{"formula": "Ge₅Si₁₁", "sg": "Pm", "case": "biaxially strained by -1% in the (001) plane", "xc": "PBEsol", "elastic strain energy [meV/atom]": 2.673, "mean biaxial stress (tension positive) [GPa]": -2.076}
{"formula": "HgSnSeTe", "sg": "Pmm2", "case": "+3% [010] uniaxial strain", "xc": "PBE+SOC", "average DOS within approximately ±0.2 eV of the Fermi level [states/eV per atom]": 0.186, "mean Fermi velocity ⟨vF⟩ [10⁵ m/s]": 6.120, "elastic strain energy [meV/atom]": 6.749, "uniaxial stress (+ tensile, − compressive) [GPa]": 2.201}
{"formula": "Ga₂ZnTi", "sg": "P4/mmm", "case": "under uniaxial strain of +1.5% in the [001] direction, other dimensions fixed", "xc": "PBE", "average DOS within approximately ±0.2 eV of the Fermi level [states/eV per atom]": 0.311, "mean Fermi velocity ⟨vF⟩ [10⁵ m/s]": 6.269, "elastic strain energy [meV/atom]": 1.746, "uniaxial stress (+ tensile, − compressive) [GPa]": 2.929}
{"formula": "K₂ClBr", "sg": "R3̄m", "case": "biaxially strained by +1% in the (0001) plane, cell otherwise fixed", "xc": "r²SCAN", "remark": "doubtful", "hole conductivity effective mass (directional harmonic mean) [m_e]": 1.885}